DFT results

compound; space group; case; method; remark; formation energy [eV]
GaAlP₂; Cm; neutral vacant P site (site 3 of 6), 36-atom cell, from the pure elements; r2SCAN; -; 4.5
Al3GaP4; P-43m; neutral P-on-Ga antisite, 32-atom cell, from the pure elements; PBEsol; -; 2.4
Cu2CdSiSe4; I-4; neutral Cd vacancy, 32-atom cell, from the pure elements; PET-OMAD-S (machine-learned potential); -; 1.4
Cd₂SSe; P3m1; neutral native S interstitial, 36-atom cell, from the pure elements; MACE-MPA-0 (machine-learned potential); -; 1.3
SnSiC₂; P3m1; neutral vacant C site (site 1 of 6), 36-atom cell, from the pure elements; PBE; doubtful: it includes the strain energy of another functional's geometry; 0.9
CdHg₂SeTe₂; P3m1; neutral antisite Te on the Se sublattice, 24-atom cell, from the pure elements; r2SCAN; -; 0.2
PtZn₂; Fm-3m; neutral vacant Zn site, 24-atom cell, Zn-rich; r2SCAN; doubtful; 1.8
Al2InGa9N12; Cm; neutral Al-on-Ga antisite (site 4 of 6), 24-atom cell, from the pure elements; PBEsol; -; -1.7
PtPd₅GeSi₂; P1; neutral vacant Si site (next to 8 Pd and 1 Pt), 27-atom cell, from the pure elements; PET-MAD-S 1.6 (machine-learned potential); -; 2.4
Na₂NiO₂; Immm; neutral antisite Na on the Ni sublattice, 35-atom cell, from the pure elements; r2SCAN+rVV10; doubtful: it includes the strain energy of another functional's geometry; 0.8
Ge₅C; P-62m; neutral vacant C site, 36-atom cell, C-rich; MACE-MPA-0 (machine-learned potential); -; 0.0
InGa3Al2N6; Cm; neutral Al-on-Ga antisite (site 1 of 3), 24-atom cell, from the pure elements; PBE; -; -1.7
WMoN₂; Pmc2₁; neutral vacant N site (next to 4 Mo and 2 W), 32-atom cell, from the pure elements; PBEsol; -; 2.0
ScCd₃; P6₃/mmc; neutral antisite Cd on the Sc sublattice, 24-atom cell, Cd-rich; r2SCAN; -; 0.4
wurtzite ZnTe; P63mc; neutral Zn interstitial, 36-atom cell, Zn-rich; PBE+D3; doubtful: it includes the strain energy of another functional's geometry; 1.9
Sn₄S₅TeSe₂; Cm; neutral antisite Se on the S sublattice (site 3 of 4), 24-atom cell, from the pure elements; LDA; doubtful: it includes the strain energy of another functional's geometry; 0.3
pyrite-type palladium diantimonide; -; neutral antisite Sb on the Pd sublattice, 24-atom cell, Pd-rich; PET-OMat-S (machine-learned potential); -; 2.0
TiVRuC; P-3m1; neutral vacant Ti site, 32-atom cell, from the pure elements; PBEsol; -; 5.2
Ga₂Al₃P₄As; Cm; neutral antisite As on the Al sublattice (site 3 of 3), 30-atom cell, from the pure elements; PBEsol; -; 2.6
GeSb₂SeTe₃; -; neutral vacant Ge site in a sheet, 28-atom cell, from the pure elements; PBEsol; doubtful; 1.4
CSi₅; P-6m2; neutral vacant C site, 36-atom cell, C-rich; PET-OMat-S (machine-learned potential); doubtful: a label or description may not fit the structure that was computed; -0.6
SiGe₅N₈; Cc; neutral antisite Si on the Ge sublattice (site 1 of 5), 28-atom cell, from the pure elements; PBEsol; -; -2.3
ScInO₃; P6₃/mmc; neutral vacant O site (3-fold site), 30-atom cell, from the pure elements; PBEsol; doubtful; 6.4
Cu2HgSnS4; I-42m; neutral Sn vacancy, 32-atom cell, from the pure elements; PBEsol; doubtful: it includes the strain energy of another functional's geometry; 3.8
InGaPAs; P3m1; neutral vacant In site (next to 4 As), 32-atom cell, from the pure elements; PET-OMat-S (machine-learned potential); -; 2.2
TaTiSe₄; P-6m2; neutral native Ti interstitial, 24-atom cell, from the pure elements; r2SCAN; doubtful: it includes the strain energy of another functional's geometry; -2.4
Zr₂TaC₃; P-3m1; neutral vacant C site (next to 3 Ta and 3 Zr), 24-atom cell, from the pure elements; r2SCAN; -; 1.4
thorium monosilicide; P6₃/mmc; neutral vacant Th site, 32-atom cell, Si-rich; PBEsol; -; 4.8
open-framework elemental silicon (Si24); Cmcm; neutral single vacancy (site 3 of 3), 60-atom cell, from the pure elements; PBEsol; -; 3.2
Nb₄AsP₃; C2; neutral antisite As on the Nb sublattice (site 2 of 3), 32-atom cell, from the pure elements; r2SCAN+D3(BJ); doubtful: it includes the strain energy of another functional's geometry; 4.5
niobium disilicide; P3₂12; neutral vacant Nb site, 27-atom cell, Nb-rich; PBEsol; -; 4.1
Tl₃SbS₃; R3m; neutral vacant Sb site, 28-atom cell, from the pure elements; r2SCAN+SOC; doubtful: it includes the strain energy of another functional's geometry; 3.5